compound  space group  method  partial DOS of Pd 4d states at E_F per eV and Pd atom  partial DOS of S 3p states at E_F per eV and S atom
Pd6S  P-31c, no. 163  r2SCAN  0.46  0.52